When the breakup of a free W(OH) molecule into atomic tungsten and OH⁻ on electron capture is calculated with CCSD(T)//ωB97X-D3(BJ) (remark: not checked against measurements; includes a large, rough spin-orbit shift; a ground state's spin is unsure), the 0 K thermochemical limit for the reaction is 2.70 eV.
We ran r²SCAN-D4//ωB97X-D3(BJ) on the gas-phase dissociative ionization e⁻ + Hf(OMe)4(CO) → Hf(OMe)3(CO)⁺ + OCH3 + 2 e⁻ (remark: not checked against measurements) and found that its 0 K thermochemical limit for the reaction is 9.78 eV.